{"compound": "the aqueous oxidation of the Ge-Ge bond of GeF3-GeH3 (a cluster model of germanium) by HO2⁻", "system": "3 further explicit waters, etchant at 1 mol/L, multistep oxidation", "method": "r2SCAN-D4/SMD//B3LYP-D4", "remark": "this method missed its lab check; no saddle was found, so a constrained structure stands in for it; in ωB97M-V/SMD it lies below a neighboring minimum, so is no barrier from that side", "ΔG_TS1 relative to the sum of the isolated reactants (Ge–O bond making, T = 25 °C) [kJ mol⁻¹]": 16.8}